According to transition-state theory on r2SCAN+rVV10, tetrakis(dimethylamido)hafnium adsorbed on a full inhibitor layer of trichloro(propyl)silane (bound by Si(nPr)Cl3 → SiC3H7* + 3 Cl*; 1.3 per nm²) on clean W(110) surface (1.48 nm² slab cell, gas phase at 10 Pa) (remark: not checked against measurements; the inhibitors move aside, over an unknown barrier; with estimated vibrations) has a log10 θ_eq of the intact molecule at 250 °C, neglecting reactions of -3.8.
At the transition-state theory on r2SCAN+rVV10 level, tricarbonyl(trimethylenemethane)ruthenium adsorbed on a full inhibitor layer of aniline (bound by aniline → C6H6N* + ½ H2; 4.5 per nm²), less one molecule per cell, on bare TiN(100) surface (1.78 nm² slab cell, gas phase at 10 Pa) (remark: not checked against measurements; with estimated vibrations) shows a log10 θ_eq of the intact molecule at 250 °C, neglecting reactions of -10.9.
At the transition-state theory on r2SCAN+rVV10 level, dimethylbis(methylcyclopentadienyl)hafnium adsorbed on methyl-terminated amorphous SiO2 with residual OH (2.8 Si-CH3 and 1.4 OH per nm²), a model of SiOCH (1.45 nm² slab cell, gas phase at 10 Pa) (remark: not checked against measurements; one patch of a glass that a learned potential made; the slab may have a lower form) shows a log10 θ_eq of the intact molecule at 250 °C, neglecting reactions of -6.9.
At the transition-state theory on HSE06-D3(BJ)//r2SCAN+rVV10 level, bis(ethylcyclopentadienyl)ruthenium adsorbed on a full inhibitor layer of acetic acid (bound by AcOH + OH* → C2H3O2* + H2O; 5.6 per nm²) on Cu native-oxide surrogate, Cu2O(100) with 5.6 bridging OH per square nanometer (1.43 nm² slab cell, gas phase at 10 Pa) (remark: not checked against measurements; with estimated vibrations) shows a log10 θ_eq of the intact molecule at 250 °C, neglecting reactions of -8.9.
According to transition-state theory on optB88-vdW//r2SCAN+rVV10, tetrakis(dimethylamido)hafnium adsorbed on a full inhibitor layer of ethanol (bound by EtOH → C2H5O* + ½ H2; 5.9 per nm²), less one molecule per cell, on clean Mo(110) surface (1.54 nm² slab cell, gas phase at 10 Pa) (remark: not checked against measurements; the reference layer relaxed to a lower form; with estimated vibrations) has a log10 θ_eq of the intact molecule at 250 °C, neglecting reactions of -8.0.
According to transition-state theory on ωB97M-V//r2SCAN+rVV10, tetrakis(tert-butoxo)hafnium adsorbed on a full inhibitor layer of acetylacetone (enol) (bound by Hacac + OH* → C5H7O2* + H2O; 3.3 per nm²) on amorphous HfO2 surface bearing 6.7 OH groups per nm² (1.19 nm² slab cell, gas phase at 10 Pa) (remark: not checked against measurements; crowded by its periodic images; one patch of a glass that a learned potential made; with estimated vibrations) has a log10 θ_eq of the intact molecule at 250 °C, neglecting reactions of -6.4.
At the transition-state theory on ωB97M-V//r2SCAN+rVV10 level, Si2Cl6 adsorbed on amorphous Si3N4, surface groups: 4.3 NH2/nm² + 4.3 NH/nm² (1.16 nm² slab cell, gas phase at 10 Pa) (remark: not checked against measurements; includes a surface proton's move; one patch of a glass that a learned potential made; the slab has a lower form) shows a log10 θ_eq of the intact molecule at 250 °C, neglecting reactions of -2.9.
According to transition-state theory on optB88-vdW//r2SCAN+rVV10, tricarbonyl(trimethylenemethane)ruthenium adsorbed on a full inhibitor layer of bis(dimethylamino)dimethylsilane (bound by SiMe2(NMe2)2 → SiC6H17N2* + ½ H2; 1.2 per nm²) on clean Pt(111) surface (1.67 nm² slab cell, gas phase at 10 Pa) (remark: not checked against measurements; with estimated vibrations) has a log10 θ_eq of the intact molecule at 250 °C, neglecting reactions of 0.0.
At the transition-state theory on HSE06-D3(BJ)//r2SCAN+rVV10 level, tetrakis(dimethylamido)hafnium adsorbed on a full inhibitor layer of butanal (bound by butanal + H* → C4H9O*; 3.0 per nm²) on hydroxylated monoclinic ZrO2(-111) with 4.5 bridging OH nm⁻² (1.33 nm² slab cell, gas phase at 10 Pa) (remark: not checked against measurements; with estimated vibrations) shows a log10 θ_eq of the intact molecule at 250 °C, neglecting reactions of -7.9.
At the transition-state theory on r2SCAN+rVV10 level, bis(cyclopentadienyl)cobalt adsorbed on a full inhibitor layer of aniline (bound by aniline → C6H6N* + ½ H2; 5.4 per nm²) on bare Cu(111) (1.48 nm² cell, gas at 10 Pa) (remark: not checked against measurements; with estimated vibrations) shows a log10 θ_eq of the intact molecule at 250 °C, neglecting reactions of -7.7.
According to transition-state theory on r2SCAN+rVV10, bis(dimethylamino)dimethylsilane adsorbed on AlN(0001) with every outermost Al atom capped, 75% by NH2 and 25% by NH3 (1.00 nm² slab cell, gas phase at 10 Pa) (remark: not checked against measurements; the polar slab has an unscreened field) has a log10 θ_eq of the intact molecule at 250 °C, neglecting reactions of -8.6.
According to transition-state theory on rev-vdW-DF2//r2SCAN+rVV10, RuO4 adsorbed on a full inhibitor layer of 2,2,6,6-tetramethyl-3,5-heptanedione (enol) (bound by Hthd → C11H19O2* + ½ H2; 1.9 per nm²), less one molecule per cell, on clean Ru(0001) surface (1.57 nm² slab cell, gas phase at 10 Pa) (remark: not checked against measurements; the adsorbed precursor has a lower state, perhaps behind a barrier; with estimated vibrations) has a log10 θ_eq of the intact molecule at 250 °C, neglecting reactions of 0.0.
According to transition-state theory on r2SCAN+rVV10, tricarbonyl(trimethylenemethane)ruthenium adsorbed on a full inhibitor layer of bis(dimethylamino)dimethylsilane (bound by SiMe2(NMe2)2 → SiC4H12N* + C2H6N*; 1.3 per nm²) on bare TiSi2 (C54) (001) (1.57 nm² slab cell, gas phase at 10 Pa) (remark: not checked against measurements; the slab has a lower form; with estimated vibrations) has a log10 θ_eq of the intact molecule at 250 °C, neglecting reactions of -4.3.
According to transition-state theory on ωB97M-V//r2SCAN+rVV10, bis(tert-butylimido)bis(dimethylamido)molybdenum adsorbed on a full inhibitor layer of butylphosphonic acid (bound by BuPO3H2 + OH* → PC4H10O3* + H2O; 5.4 per nm²) on amorphous Al2O3 surface bearing 7.2 OH groups per nm² (1.11 nm² slab cell, gas phase at 10 Pa) (remark: not checked against measurements; crowded by its periodic images; one patch of a glass that a learned potential made; the reference layer relaxed to a lower form; the slab has a lower form; with estimated vibrations) has a log10 θ_eq of the intact molecule at 250 °C, neglecting reactions of -7.9.